Calculated properties

HSE06 predicts that cubic ZrCo2Al intermetallic [Fm-3m] has a calculated band gap of 0.00 eV.
HSE06 gives the (100) surface of ZrMo4 [I4/m] (14.3 Å film) a calculated band gap of 0.00 eV.